DFT results

r2SCAN with HSE06 band edges gives a Gd<sub>5</sub>Si<sub>3</sub>/Ge(111) Schottky contact (remark: 4f levels left out) an electron injection barrier of 0.50 eV and a hole injection barrier of 0.15 eV.

r2SCAN gives a Pt<sub>5</sub>Ga<sub>3</sub>/AlN(000-1) Schottky contact a specific interface energy γ<sub>i</sub> of 1.58 J m-2.

r2SCAN+rVV10 predicts that hexagonal GaN(11-20)/Cu<sub>3</sub>TaSe<sub>4</sub>(110) has an interface separation energy of 0.76 J m-2, a closest atomic contact across the interface of 1.92 Å and an interface dipole (ID) of -0.14 eV.

r2SCAN+rVV10 predicts that the interface between Na(110) and Al-terminated 312 MAX-structured Ti<sub>3</sub>AlC<sub>2</sub>(0001) has a work of interfacial separation per unit area of 0.90 J m-2, an effective work of adhesion min(W<sub>sep</sub>, 2γ_metal) of 0.53 J m-2, a Young's contact angle of 0 deg and an equilibrium interface separation d<sub>eq</sub> of 2.71 Å.

r2SCAN+rVV10 with HSE06 band edges gives a Mo<sub>0.5</sub>W<sub>0.5</sub>Te<sub>2</sub>/PtTe<sub>2</sub> van der Waals heterostructure (remark: this method failed a lab check: barrier for holes) a valence band offset of PtTe<sub>2</sub> with respect to Mo<sub>0.5</sub>W<sub>0.5</sub>Te<sub>2</sub> of 0.433 eV.

r2SCAN predicts that Mg2Cu on In2AsP(001) has a specific interface energy γ<sub>i</sub> of 0.04 J m-2.

r2SCAN predicts that crystalline TiVN2 on amorphous ZrO2 with 7 O/nm² between them (remark: a learned potential made the glass) has a work function Φ of the detached electrode of 5.561 eV.

r2SCAN with HSE06 band edges gives an In/CdS(10-10) Schottky contact (remark: this method failed a lab check: a barrier's change between two contacts on one III–V crystal; this method failed a lab check: a barrier's change between two nitrides or other such compounds on Si or Ge) an electron injection barrier of 0.05 eV and a hole injection barrier of 2.11 eV.

HSE06 gives MgGeP<sub>2</sub>(001) deposited on AlInAs<sub>2</sub>(001) [zincblende (100)] (remark: not checked against measurements) a valence band offset of MgGeP<sub>2</sub> with respect to AlInAs<sub>2</sub> of -0.51 eV and a conduction band offset of MgGeP<sub>2</sub> with respect to AlInAs<sub>2</sub> of 0.16 eV.

r2SCAN with HSE06 band edges gives LaB6 on O-terminated diamond(110) (remark: this method failed its lab check) an electron injection barrier of 1.79 eV and a hole injection barrier of 3.50 eV.

r2SCAN+rVV10 gives ZrMo<sub>2</sub>(111)/Bi<sub>2</sub>Se<sub>3</sub>(0001) a closest atomic contact across the interface of 2.48 Å and an interface dipole (ID) of -0.32 eV.

r2SCAN+rVV10 predicts that cubic ZrO<sub>2</sub>(111)/BaS<sub>3</sub>(100) has an interface separation energy of 0.60 J m-2, a closest atomic contact across the interface of 2.43 Å and an interface dipole (ID) of -0.06 eV.

r2SCAN+rVV10 gives V<sub>6</sub>C<sub>5</sub>(0001)/Al<sub>5</sub>C<sub>3</sub>N(0001) a closest atomic contact across the interface of 1.45 Å and an interface dipole (ID) of 2.26 eV.

HSE06 with r2SCAN's spin-orbit shift predicts that a HgI<sub>2</sub>/In2Se3-oct van der Waals heterostructure has a calculated energy gap of In<sub>2</sub>Se<sub>3</sub>-oct of 1.504 eV and a calculated energy gap of HgI<sub>2</sub> of 2.560 eV.

r2SCAN+rVV10 with HSE06 band edges predicts that AlAs(110) deposited on ZnSnP<sub>2</sub>(110), lattice match 4 (remark: this method missed its lab check) has a valence band offset of AlAs with respect to ZnSnP<sub>2</sub> of -0.21 eV and a conduction band offset of AlAs with respect to ZnSnP<sub>2</sub> of 0.05 eV.

HSE06+SOC gives the GaSb–In<sub>0.6875</sub>Ga<sub>0.3125</sub>As<sub>0.6875</sub>Sb<sub>0.3125</sub> heterointerface, coherently strained to (001)-oriented InAs a conduction band offset of In<sub>0.6875</sub>Ga<sub>0.3125</sub>As<sub>0.6875</sub>Sb<sub>0.3125</sub> with respect to GaSb of -0.750 eV, a valence band offset of GaSb with respect to In<sub>0.6875</sub>Ga<sub>0.3125</sub>As<sub>0.6875</sub>Sb<sub>0.3125</sub> of 0.320 eV, a calculated energy gap of GaSb of 0.610 eV and a calculated energy gap of In<sub>0.6875</sub>Ga<sub>0.3125</sub>As<sub>0.6875</sub>Sb<sub>0.3125</sub> of 0.180 eV.